Computed values

Compound	Symmetry	Functional	Result
Ca3Cu2Sn3	Cmcm	r2SCAN	states at the Fermi level per eV per atom of its element (Ca 3d) 0.27; states at the Fermi level per eV per atom of its element (Cu 3d) 0.11; states at the Fermi level per eV per atom of its element (Sn 5s) 0.021; states at the Fermi level per eV per atom of its element (Sn 5p) 0.50
CoPdPt	C2/m	r2SCAN	states at the Fermi level per eV per atom of its element (Co 3d) 1.06; states at the Fermi level per eV per atom of its element (Pd 4d) 0.49; states at the Fermi level per eV per atom of its element (Pt 5d) 0.52
Mo$_{11}$Nb$_4$B$_{20}$	Immm, no. 71	r2SCAN	states at the Fermi level per eV per atom of its element (Nb 4d) 0.44; states at the Fermi level per eV per atom of its element (Mo 4d) 0.80; states at the Fermi level per eV per atom of its element (B 2p) 0.090
InAg$_3$Sc	Cmcm, no. 63	r2SCAN	states at the Fermi level per eV per atom of its element (Sc 3d) 0.66; states at the Fermi level per eV per atom of its element (Ag 4d) 0.031; states at the Fermi level per eV per atom of its element (In 5s) 0.021; states at the Fermi level per eV per atom of its element (In 5p) 0.24
ZnAu$_6$Hf	C2/m, no. 12	r2SCAN	states at the Fermi level per eV per atom of its element (Hf 5d) 0.79; states at the Fermi level per eV per atom of its element (Au 5d) 0.078; states at the Fermi level per eV per atom of its element (Zn 3d) 0.004
CdPt$_2$Ce$_2$	P4/mbm, no. 127	r2SCAN	states at the Fermi level per eV per atom of its element (Ce 5d) 0.89; states at the Fermi level per eV per atom of its element (Ce 4f) 1.44; states at the Fermi level per eV per atom of its element (Pt 5d) 0.15; states at the Fermi level per eV per atom of its element (Cd 4d) 0.010
Sn$_3$Zn$_4$MgSr$_2$	P$\bar{4}$m2, no. 115	r2SCAN	states at the Fermi level per eV per atom of its element (Sr 4d) 0.38; states at the Fermi level per eV per atom of its element (Zn 3d) 0.009; states at the Fermi level per eV per atom of its element (Sn 5s) 0.025; states at the Fermi level per eV per atom of its element (Sn 5p) 0.36
ZnCa$_2$Ba	I4/mmm, no. 139	r2SCAN	states at the Fermi level per eV per atom of its element (Ba 5d) 1.22; states at the Fermi level per eV per atom of its element (Ca 3d) 0.57; states at the Fermi level per eV per atom of its element (Zn 3d) 0.006
ScHf2NiCu2Al3	Amm2	r2SCAN	states at the Fermi level per eV per atom of its element (Sc 3d) 0.80; states at the Fermi level per eV per atom of its element (Hf 5d) 0.87; states at the Fermi level per eV per atom of its element (Ni 3d) 0.28; states at the Fermi level per eV per atom of its element (Cu 3d) 0.14; states at the Fermi level per eV per atom of its element (Al 3p) 0.33
La2NiAu3Sn4	P-4m2	r2SCAN	states at the Fermi level per eV per atom of its element (La 5d) 0.75; states at the Fermi level per eV per atom of its element (La 4f) 0.12; states at the Fermi level per eV per atom of its element (Ni 3d) 0.74; states at the Fermi level per eV per atom of its element (Au 5d) 0.10; states at the Fermi level per eV per atom of its element (Sn 5s) 0.065; states at the Fermi level per eV per atom of its element (Sn 5p) 0.37
CuPd$_2$W	R3m, no. 160	r2SCAN	states at the Fermi level per eV per atom of its element (W 5d) 1.24; states at the Fermi level per eV per atom of its element (Pd 4d) 0.63; states at the Fermi level per eV per atom of its element (Cu 3d) 0.20
Ni$_5$Hf$_3$	Cmcm, no. 63	r2SCAN	states at the Fermi level per eV per atom of its element (Hf 5d) 0.82; states at the Fermi level per eV per atom of its element (Ni 3d) 0.30
Pt$_2$Ba$_3$As$_4$	C2/m, no. 12	r2SCAN+rVV10	states at the Fermi level per eV per atom of its element (Ba 5d) 0.20; states at the Fermi level per eV per atom of its element (Pt 5d) 0.37; states at the Fermi level per eV per atom of its element (As 4s) 0.019; states at the Fermi level per eV per atom of its element (As 4p) 0.42
HgHf$_2$	I4/mmm, no. 139	r2SCAN	states at the Fermi level per eV per atom of its element (Hf 5d) 0.74; states at the Fermi level per eV per atom of its element (Hg 5d) 0.037
Zn$_2$Au$_2$Ca	I4/mmm, no. 139	r2SCAN	states at the Fermi level per eV per atom of its element (Ca 3d) 0.42; states at the Fermi level per eV per atom of its element (Au 5d) 0.055; states at the Fermi level per eV per atom of its element (Zn 3d) 0.005
Sn$_4$Zn$_3$AuSr$_2$	P$\bar{4}$m2, no. 115	r2SCAN	states at the Fermi level per eV per atom of its element (Sr 4d) 0.24; states at the Fermi level per eV per atom of its element (Au 5d) 0.11; states at the Fermi level per eV per atom of its element (Zn 3d) 0.009; states at the Fermi level per eV per atom of its element (Sn 5s) 0.031; states at the Fermi level per eV per atom of its element (Sn 5p) 0.41
Sn$_2$Rh$_2$Sr	P4/nmm, no. 129	r2SCAN	states at the Fermi level per eV per atom of its element (Sr 4d) 0.41; states at the Fermi level per eV per atom of its element (Rh 4d) 0.46; states at the Fermi level per eV per atom of its element (Sn 5s) 0.043; states at the Fermi level per eV per atom of its element (Sn 5p) 0.44
GaRu$_2$Y$_3$	P4/mmm, no. 123	r2SCAN	states at the Fermi level per eV per atom of its element (Y 4d) 0.45; states at the Fermi level per eV per atom of its element (Ru 4d) 0.41; states at the Fermi level per eV per atom of its element (Ga 4s) 0.018; states at the Fermi level per eV per atom of its element (Ga 4p) 0.45
ScZr2Ir3	P-3m1	r2SCAN	states at the Fermi level per eV per atom of its element (Sc 3d) 0.40; states at the Fermi level per eV per atom of its element (Zr 4d) 0.63; states at the Fermi level per eV per atom of its element (Ir 5d) 0.84
Ag12Sb4S13	I-43m	r2SCAN	states at the Fermi level per eV per atom of its element (Ag 4d) 0.60; states at the Fermi level per eV per atom of its element (Sb 5s) 0.073; states at the Fermi level per eV per atom of its element (Sb 5p) 0.20; states at the Fermi level per eV per atom of its element (S 3p) 1.18
Y4Se3S2	C2/m	r2SCAN+rVV10	states at the Fermi level per eV per atom of its element (Y 4d) 0.63; states at the Fermi level per eV per atom of its element (Se 4p) 0.068; states at the Fermi level per eV per atom of its element (S 3p) 0.081
IrCo$_2$Zr$_6$	Immm, no. 71	r2SCAN	states at the Fermi level per eV per atom of its element (Zr 4d) 0.90; states at the Fermi level per eV per atom of its element (Co 3d) 0.46; states at the Fermi level per eV per atom of its element (Ir 5d) 0.23
Hf2Co4Ga3	C2/m	r2SCAN	states at the Fermi level per eV per atom of its element (Hf 5d) 0.38; states at the Fermi level per eV per atom of its element (Co 3d) 0.34; states at the Fermi level per eV per atom of its element (Ga 4s) 0.016; states at the Fermi level per eV per atom of its element (Ga 4p) 0.16
Ga$_4$CuNi$_5$	P4/mmm, no. 123	r2SCAN	states at the Fermi level per eV per atom of its element (Ni 3d) 0.52; states at the Fermi level per eV per atom of its element (Cu 3d) 0.12; states at the Fermi level per eV per atom of its element (Ga 4s) 0.042; states at the Fermi level per eV per atom of its element (Ga 4p) 0.23